Simulation summary

1. a free-standing (110) film of 6 cation layers cut from tetragonal (P42/nmc) Hf0.5Zr0.5O2, indexed on a 3.6 × 3.6 × 5.2 Å cell, Hf and Zr in alternate planes, with 1 × (3 O replaced by 2 N) on each face per 26 Å² cell: r2SCAN+rVV10 (remark: not checked against measurements; the film left that phase as it relaxed, and what it became depends on the search) effective co-ordination number of cation layer 1, counting inwards from the face whose vacuum level is higher 4.9, effective co-ordination number of cation layer 2, counting inwards from the face whose vacuum level is higher 6.0, effective co-ordination number of cation layer 3, counting inwards from the face whose vacuum level is higher 6.8, effective co-ordination number of cation layer 4, counting inwards from the face whose vacuum level is higher 6.8, effective co-ordination number of cation layer 5, counting inwards from the face whose vacuum level is higher 6.0, effective co-ordination number of cation layer 6, counting inwards from the face whose vacuum level is higher 4.9
2. Be + La system (two neutral atoms in free space), lowest electronic state found, relative to the separate atoms: scalar-relativistic r2SCAN (remark: not checked against measurements; r2SCAN's free La atom has a configuration that isn't the lowest in CCSD(T)) potential energy of interaction with the atoms 1.3 Å apart 15.22 eV, potential energy of interaction with the atoms 1.4 Å apart 9.998 eV, potential energy of interaction with the atoms 1.5 Å apart 6.650 eV, potential energy of interaction with the atoms 1.6 Å apart 4.540 eV, potential energy of interaction with the atoms 1.8 Å apart 1.919 eV, potential energy of interaction with the atoms 2 Å apart 0.369 eV
3. the gas-phase dissociation SnMeCl → SnMe + Cl: B2GP-PLYP-D3(BJ)//ωB97X-D3(BJ) (remark: not checked against measurements) bond strength (BDE, 0 K) 3.97 eV
4. Ru(0001) with one hcp-bound O atom per four top-layer Ru atoms (2×2 periodicity), C atom (in C9H15Pt; bonded to 3 C and Pt, and to Ru of the surface) of the adsorbed product of the step Pt(MeCp)Me3 → C9H15Pt* + H* (Pt(MeCp)Me3 dissociates at a C-H bond of the ring's methyl), coverage 0.99 per nm²: PBEsol ΔSCF on r2SCAN+rVV10 geometries (remark: its lab check passed, but had no case like this; the product may have lower forms) C 1s BE (vs. EF, one-point calibration to experiment) 284.92 eV
5. amorphous indium zinc oxide with an atomic In:Zn ratio of 5:1, O atom (bonded to 4 In at 2.08 to 2.43 Å), defect-free, quenched sample 2: LAK on r2SCAN geometries (remark: such values missed their lab check; a learned potential made the glass) ¹⁷O quadrupole coupling C_Q (eQV_zz/h) 2.10 MHz
6. removal of AsH3 from gaseous HfCl4(AsH3) to leave HfCl4: B2GP-PLYP-D3(BJ)//ωB97X-D3(BJ) (remark: not checked against measurements) bond strength (BDE, 0 K) 0.43 eV
7. wurtzite AlN (space group P6_3mc), Ge incorporated on the N sublattice, charge +2, spin 3/2, about C3v symmetry, nucleus: Al with 4 N at 1.86 to 2.11 Å, 1 Ge at 2.44 Å and 3 Al at 2.61 Å, 2.44 Å from the atom with the most spin: PBEsol on HSE06 geometries ²⁷Al CQ 12.1 MHz, Voronoi spin population of the atom 0.074 electrons
8. HfO2 (space group Pca2_1), O vacancy, charge -1, spin 1/2, on the O site with 4 Hf at a mean 2.18 Å, about C1 symmetry, nucleus: Hf with 6 O at 2.08 to 2.40 Å, with the most spin: r2SCAN on HSE06 geometries (remark: hardly checked against measurements for such a metal; the electron may be partly the host's own; the orbital term is left out, and may be large; the isotropic part lacks core polarization) isotropic hyperfine coupling constant of ¹⁷⁷Hf -10.5 MHz, dipolar ¹⁷⁷Hf hyperfine coupling constant T (A∥ = a_iso + 2T) 3.82 MHz